Calculated properties

MACE-MPA-0 (machine-learned potential) gives BNbO4 (I41/amd) a formation energy per atom of -2.7 eV/atom.
MACE-MPA-0+D3(BJ) (machine-learned potential) gives orthorhombic InScYN3 (Imm2, #44) a formation energy per atom of -1.3 eV/atom.
GGA-PBEsol gives a 2D sheet of ReNa2I3Br3 a formation energy per atom of -0.8 eV/atom.
GGA-PBE predicts that orthorhombic AgCoSi2 (Pmc2_1, #26) (remark: doubtful: it includes the strain energy of another functional's geometry) has a formation energy per atom of -0.1 eV/atom.
GGA-PBEsol gives monoclinic Pt2RuNi3 (C2/m, #12) a formation energy per atom of 0.0 eV/atom.
r²SCAN gives Ba2Sn5Ge (Amm2) (remark: doubtful: it includes the strain energy of another functional's geometry) a formation energy per atom of -0.4 eV/atom.
GGA-PBEsol predicts that zinc blende TiC (F-43m, #216) (remark: doubtful: it includes the strain energy of another functional's geometry) has a formation energy per atom of -0.1 eV/atom. In the lab, TiC (Fm-3m) shows a formation enthalpy of -184.5 kJ/mol (298 K).
r²SCAN gives a sheet of SnPtSeS3 a formation energy per atom of -0.5 eV/atom.
r²SCAN gives rhombohedral SnSb2S2Te2 (R-3m, #166) a formation energy per atom of -0.1 eV/atom.
MACE-MPA-0 (machine-learned potential) predicts that orthorhombic MoNb3N4 (Pmm2, #25) has a formation energy per atom of -0.9 eV/atom.
RPBE gives Mg3Ni20B6 (Fm-3m) (remark: doubtful: it includes the strain energy of another functional's geometry) a formation energy per atom of -0.3 eV/atom.
r²SCAN predicts that trigonal Si3Ge2Sn (P3m1, #156) (remark: doubtful: it includes the strain energy of another functional's geometry) has a formation energy per atom of 0.1 eV/atom.
LDA gives B19 IrW (Pmma, #51) (remark: doubtful: it includes the strain energy of another functional's geometry) a formation energy per atom of -0.3 eV/atom.
GGA-PBEsol gives monoclinic Sc3Li2NaN3Cl3 (Cm, #8) a formation energy per atom of -1.7 eV/atom.
GGA-PBEsol gives monoclinic WTaO3 (Cm, #8) a formation energy per atom of -1.9 eV/atom.
PET-OMat-S (machine-learned potential) gives a sheet of In5GaTe2Se4 a formation energy per atom of -0.5 eV/atom.